crystal  symmetry  case  theory  remark  result
BiAlF₆  #148  -  optB88-vdW  -  volume per atom 13.7 Å³ per atom
RuIrGa₂  #123  -  LAK  -  volume per atom 14.1 Å³ per atom
B₅P₃AsSb  #160  -  DFT-LDA  doubtful: it includes the strain energy of another functional's geometry  formation energy -0.11 eV/atom
Ti3V3Mo2WCo3  Imm2  -  r2SCAN meta-GGA  -  DOS within ~0.4 eV of EF 0.711 states/eV per atom; highest Γ-point phonon frequency of the simulation cell 323.5 cm⁻¹; ΔE_mix vs. F-43m TiVMoCo and F-43m TiVWCo -0.225 meV atom⁻¹
rhombohedral ScCuO₂  -  (11-20)-plane biaxial strain: +1%  optB88-vdW  without LO-TO splitting  highest optical phonon frequency at Γ 658 cm⁻¹
GeSi₅  #156  (0001)-plane biaxial strain: -2.25%  DFT-LDA  -  volume per atom 19.4 Å³ per atom
HfTiTe₄  #10  at 1.5 GPa  BEEF-vdW  -  DOS within ~0.2 eV of EF 0.392 states/eV per atom
AlGaSSe₂  #9  -  r2SCAN meta-GGA  -  average distance from Ga to its 4 nearest neighbors 2.398 Å; average distance from Al to its 4 nearest neighbors 2.379 Å